Simulation summary

When the reaction PhSH → SPh* + H* (by S-H scission, opening one of the surface's Si-O bonds; PhSH = benzenethiol) on a-SiO2 slab with 4.1 surface OH per nm² (1.45 nm² surface unit cell, gas-phase pressure of 10 Pa) is calculated with transition-state theory on HSE06-D3(BJ)//r²SCAN+rVV10 (remark: r2SCAN+rVV10 missed its lab check on sticking probabilities; one patch of a glass that a learned potential made; the slab has a lower form; with estimated vibrations), the log10 k_fwd (k_fwd in s⁻¹, adsorbed reactant) at 250 °C is -3.3.